First-principles data

| formula | case | method | remark | infrared intensity (per cell, field normal to the surface) [km/mol] |
|---|---|---|---|---|
| Si(100)-(2×1), with one H on each dimer atom | band of the umbrella of CH3 bonded to O (2 modes per cell) at the reacting site after the step Si-H* + SiPh(OMe)3 → Si-SiPh(OMe)2* + MeOH, 1.2 nm² cell | rev-vdW-DF2 | not checked against measurements; the product may have lower forms | 0.5 |
| α-cristobalite SiO2(101) with 4.9 single silanols per nm² | band of the wag of OH2 bonded to Mg (mixed with the rock of OH2 bonded to Mg; skeletal bend at Si bonded to four O; one mode per cell) at the reacting site before the step Mg-O-H* + Hf(NMe2)4 → Mg-O-Hf(NMe2)3* + HNMe2 (earlier: MgCp2 binds at O-H and loses Cp as CpH, then H2O replaces the grafted group's Cp with OH, releasing CpH), 1.6 nm² cell | DFT-PBEsol | not checked against measurements; other bonds also changed, which the equation doesn't show | 45 |